Calculated properties

- tetragonal TiGaAl2Sb2As2 [P-4m2], m/n superlattice, m = 2, n = 2: PET-OMat-S (machine-learned potential) elastic constant C44 19.73 GPa, highest zone-centre vibration of the computed cell 322.0 cm⁻¹
- orthorhombic SnSiGe [Pmma], m/n superlattice, m = 1, n = 1: revPBE density of states within about 0.4 eV of the Fermi level 0.115 states/eV per atom
- TiSSe, 2D form: PBE+D3(BJ) (remark: doubtful) work function 5.5 eV
- orthorhombic HfVO4 [Cmmm], m/n superlattice, m = 1, n = 1: PBEsol density of states within about 0.4 eV of the Fermi level 0.450 states/eV per atom, spin polarisation near the Fermi level 97.56 %, largest spin moment on one atom 1.017 μB
- GeSb2Se4, 2D form, two stacked monolayers, same orientation, selenium above deeper-lying selenium: LDA density of states within about 0.2 eV of the Fermi level 0.102 states/eV per atom, binding energy of the two layers 0.298 J/m²
- cubic Ta2MoCo [Fm-3m]: LDA density of states within about 0.4 eV of the Fermi level 0.821 states/eV per atom, spin polarisation near the Fermi level 15.76 %, largest spin moment on one atom 0.771 μB
- Bi2S3 (bismuth trisulfide), 2D form, two stacked monolayers, same orientation, sulfur above deeper-lying sulfur: PBE+D3 electron affinity 5.5 eV
- BaNi2AsP [Cmme], 2 + 2 superlattice: PBE volume 20 Å³ per atom
- orthorhombic ZrTi2VSi2Ge2 [Pmm2], m/n superlattice, m = 1, n = 1: PBE volume 16 Å³ per atom
- trigonal ordered Sc0.5Ga0.5N [P3m1]: PBEsol density 4.633 g/cm³, mean distance to the nearest neighbour 1.984 Å, lattice constant a 3.359 Å, lattice constant c 5.235 Å, mean distance from Ga to its 4 nearest neighbours 1.996 Å
- rhombohedral ordered In0.5Al0.5As [R3m]: PBE hole mass (harmonic mean over directions) 0.077 m_e
- MgCdSi2P4 [I-4]: MACE-MPA-0 (machine-learned potential) volume 22 Å³ per atom
- triclinic NiRuGeSi [P1], m/n superlattice, m = 4, n = 4: MACE-MPA-0 (machine-learned potential) formation energy -0.4 eV per atom
- tetragonal Li3PSe4 (lithium tetraselenophosphate) [I-42m]: mBJ calculated band gap 2.6 eV
- AsSbSe2Te, 2D form, 2L, parallel orientation, Se eclipsing Se: PBE+D3 (remark: doubtful) ionization energy 5.1 eV
- trigonal ordered Zr0.5Ti0.5ClF [P-3m1], m/n superlattice, m = 2, n = 2: PBEsol (remark: doubtful) magnetic moment 0.3 μB per atom
- Ba2TeSe [P4/mmm], 1 + 1 superlattice: GW (G0W0@PBEsol) calculated band gap 2.6 eV
- orthorhombic Fe2Pt3PdNi2 [Pmm2]: r2SCAN (remark: doubtful: it includes the strain energy of another functional's geometry) formation energy -0.2 eV per atom
- trigonal TiSeTe [P3m1]: PBEsol volume 23 Å³ per atom
- CaCl2, sheet, two layers, parallel, Cl over a deeper Cl: HSE06@PBE calculated band gap 7.2 eV
- hexagonal ordered Fe2SbTe0.5Se0.5 [P-6m2], m/n superlattice, m = 1, n = 1: MACE-MPA-0 (machine-learned potential) formation energy 0.0 eV per atom
- ZrS2, sheet: LDA formation energy -1.7 eV per atom
- tetragonal ordered Si0.5Ge0.5C3 [P-4m2], m/n superlattice, m = 1, n = 1: PBEsol+D3 bulk modulus 284 GPa
- monoclinic ordered PbSnSe0.5S0.5Te [Pm], m/n superlattice, m = 1, n = 1: MACE-MPA-0 (machine-learned potential) volume 31 Å³ per atom